First-principles data

The (0 1 0) surface plane of Ta₂O₅ (tantala) in #59 (19.7 Å thick film) was studied in r2SCAN, where its ionization energy equals 5.87 eV.
chalcopyrite copper gallium selenide(1 1 0) (8.0 Å thick film) was studied in PBE, where its ionization energy equals 5.15 eV.
SnGe₂SeTe₂(11-20) in #156 (8.4 Å thick film) was studied in HSE06@PBE, where its ionization energy equals 5.01 eV.
Within PBE0@PBE, ordered InP₀.₅As₀.₅(11-20) in #156 (6.3 Å thick film) is found to have an ionization energy of 6.05 eV.